Computed values

Task: estimate the r²SCAN result for IrSn3I3 [I4_132].
Answer: magnetic moment per atom 0.00 μB/atom

Task: estimate the r²SCAN result for CsSi [Cmcm].
Answer: magnetic moment per atom 0.00 μB/atom

Task: estimate the PBE result for BeSr2As2 [Ibam].
Answer: magnetic moment per atom 0.00 μB/atom

Task: estimate the r²SCAN result for Ir3Nb2Y [P4/mmm].
Answer: magnetic moment per atom 0.00 μB/atom

Q: What does r²SCAN give for GaCoFeTi [F-43m]?
A: The magnetic moment per atom is 0.00 μB/atom.

Task: estimate the r²SCAN result for Sc2GdB6 [P6/mmm].
Answer: magnetic moment per atom 0.82 μB/atom

Task: estimate the PBE result for PbCaSiO5 [C2/c].
Answer: magnetic moment per atom 0.00 μB/atom

Q: What does r²SCAN give for LiGeP [P6_3mc]?
A: The magnetic moment per atom is 0.00 μB/atom.